trigonal Y3IrAl3SnGe in P3, trigonal, neutral Y-site vacancy, cell size N_atoms = 27 | BEEF-vdW | D(E) averaged from about 0.4 eV below to about 0.4 eV above E_F: 0.298 states/eV per atom